Crystal, Space group, Method, Remark, Formation energy [eV per atom], measured
orthorhombic B5N3PAs, "Imm2, orthorhombic", PET-OMAD-S (machine-learned potential), -, -0.42, -
tetragonal Ga4NAs2P, "I-42m, tetragonal", rev-vdW-DF2, doubtful: it includes the strain energy of another functional's geometry, -0.27, -
Li2CdSnBr6, R3, AM05, -, -1.22, -
rhombohedral TiCaLa2O6, "R-3, rhombohedral", rSCAN, doubtful: it includes the strain energy of another functional's geometry, -3.61, -
tetragonal Rh2LaGeP, "I4mm, tetragonal", PET-OMAD-S (machine-learned potential), -, -1.07, -
trigonal LiCsTeCl6, "P312, trigonal", PET-OMAD-S (machine-learned potential), -, -1.26, -
rhombohedral Hg4SSeTe2, "R3m, rhombohedral", MACE-MPA-0 (machine-learned potential), -, -0.16, -
MgGa2GeN4, I-42m, PET-OMAD-S (machine-learned potential), -, -0.64, -
HfNiCu, I4mm, hybrid DFT (HSE06), -, -0.33, -
monoclinic GaAlB2Sb3As, "Pm, monoclinic", DFT (PBEsol), -, 0.21, -
MgZrO3, R-3, DFT (r2SCAN), -, -3.37, -
rhombohedral CuSrBaGe, "R3m, rhombohedral", hybrid DFT (HSE06), -, -0.39, -
trigonal In2Ga2YLa, "P-3m1, trigonal", hybrid DFT (HSE06), doubtful: it includes the strain energy of another functional's geometry, -0.62, -
orthorhombic NiSc2P, "Amm2, orthorhombic", DFT (PBEsol), -, -1.07, -
tetragonal Ga2ZnAu3, "P4/mmm, tetragonal", DFT (r2SCAN), -, -0.09, -
triclinic In3AlSc4O12, "P-1, triclinic", DFT (PBEsol), -, -2.70, -
hexagonal Zn3AgSc3Si2, "P-62m, hexagonal", DFT (r2SCAN), -, -0.60, -
tetragonal NiIrGe4, "P4/mmm, tetragonal", SCAN, doubtful: it includes the strain energy of another functional's geometry, -0.29, -
WTi3C4, Pmm2, DFT (LDA), -, -0.16, -
tetragonal VTaSi2As2, "P4mm, tetragonal", PET-OMat-S (machine-learned potential), -, -0.46, -
rhombohedral Ga3AsSe3Te3, "R3m, rhombohedral", DFT (LDA), -, -0.25, -
rhombohedral AlTe, "R-3m, rhombohedral", PET-OMat-S (machine-learned potential), doubtful: it includes the strain energy of another functional's geometry, -0.37, -
hexagonal AlAu, "P63/mmc, hexagonal", OFR2, -, -0.33, AlAu (phase not stated): formation enthalpy -77.4 kJ/mol (assumed ordered)
monoclinic ZnHgCd2Te4, "Cm, monoclinic", hybrid DFT (HSE06), -, -0.52, -